Q: What does RPBE//r2SCAN+rVV10 give for the etch step (*Si)2(*SiH)SiH + H2O(g) + H2O(g) → (*Si)(*SiH)SiH(OH) + *SiH + H2O(g) (H2O breaking the Si-Si back bond, with a second H2O as the proton's relay) on dimer-reconstructed Si(100)-(2×1) surface with each dimer atom capped by one H (simulation cell with a 1.18 nm² cross-section parallel to the surface) (remark: not checked against measurements)?
A: The coadsorption energy of the two molecules before reaction (negative = bound) is 0.13 eV, the overall reaction energy, separated reactants to separated products is 0.40 eV, the reaction energy from the separated reactants to the adsorbed products, before desorption is 0.46 eV and the energy change on desorption of the gaseous product is -0.06 eV.

Task: estimate the HSE06-D3(BJ)//r2SCAN+rVV10 result for the etch step (*O)2SiF(OH) + HF(g) + H2O(g) → (*O)2SiF2 + H2O(g) + H2O(g) (HF replacing OH, with H2O as the proton's relay) on amorphous SiO2 with 4.1 OH per nm² (at a site where one Si atom starts bonded to F at 1.59, O at 1.59, O at 1.61, O at 1.63 Å, 1.45 nm² cell) (remark: not checked against measurements; one patch of a glass that a learned potential made; one site of one small amorphous model; the reference surface relaxed to a lower form; the surface is metastable, as it has a lower form).
Answer: coadsorption energy of the two molecules before reaction (negative = bound) -1.21 eV and overall reaction energy, separated reactants to separated products -0.16 eV